Calculated properties

[HSE06//r²SCAN+rVV10] fluorinated bixbyite In2O3(111), with 10.1 F per nm² (remark: one of several forms of this termination; a thin slab's edges, which may be those of its other face): conduction band minimum relative to the vacuum level = -5.89 eV
[r²SCAN on r²SCAN+rVV10 geometries] amorphous ZrO2, reaction Zr-O + H2O → Zr-OH + H-O of one molecule with one Zr-O bond, at one 2.05 Å bond picked as typical, with the attacked Zr bonded to 7 O, and the leaving O to 3 Zr at angles of 98° and 140° to the bond (remark: the same calculation in r2SCAN+rVV10 missed its lab check on reaction energies; a learned potential made the glass; other bonds change too; the search is unsure in glasses with a metal; the attacked bond doesn't fully break): reaction energy (from the free gas and the empty glass, negative if favourable) = 0.40 eV
[r²SCAN+rVV10] (110)-oriented silicon in which every top surface atom carries one H atom, etch step (*Si)(*SiH)2SiH + H2O(g) + H2O(g) → (*Si)(*SiH)SiH(OH) + *SiH2 + H2O(g) (H2O breaking the Si-Si chain bond, with a second H2O as the proton's relay), cell area 1.25 nm²: change in the cell's outward dipole (at the transition state, from the surface before the step) = 0.29 e Å, change in the cell's outward dipole (after the step, with any gaseous product gone, from the surface before the step) = -0.09 e Å
[PBEsol ΔSCF on HSE06 geometries] a-SiO2-coated a-InGaZnO4, O atom (bonded to 3 Si at 1.76 to 1.81 Å; 4.7 Å from the defect's centre; 5.7 Å into the amorphous SiO2 from the interface) at an O vacancy (charge +2; 3.0 Å into the amorphous SiO2 from the interface) in a stack (remark: atoms' shifts narrowly missed their lab check; one small model of the interface; includes a wider rearrangement of the stack; atoms move off their sites): final-state (screening) part of the O 1s shift (relative to the same atom without the defect) = -0.33 eV